lanthana (C2/m), Ba substitutional on La, doped with 25% barium and biaxially strained by -4.5% in the (11-20) plane by PBEsol → unit-cell parameter a 6.459 angstrom, length of lattice vector b 4.288 angstrom, lattice constant c 5.764 angstrom, avg. dopant–NN distance (7 neighbors) 2.642 angstrom, relative variation of the volume per atom 4.592 %
AlInN4ScY (P2/m) by PET-OMat-S+D3(BJ) (machine-learned potential) → G_VRH 109.0 GPa, modulus of elasticity (Hill average) 273.8 GPa, Γ-point frequency of the computational cell's topmost phonon branch 618.6 cm-1, polycrystalline Poisson's ratio ν (Hill average) 0.256, longitudinal wave speed cL in a polycrystal 7.477 km s⁻¹, isotropic aggregate VS 4.281 km s⁻¹
hcp Hf (P63/mmc), (10-10) surface, 13.7 Å film by PBEsol → mean nearest-neighbour distance 3.063 angstrom, separation of the film's two opposite outermost atomic planes 11.67 angstrom, minimum atomic pair distance r_min 3.047 angstrom
HfSSe (Cm) by PET-OMat-S+D3(BJ) (machine-learned potential) → E_f -1.5 eV atom⁻¹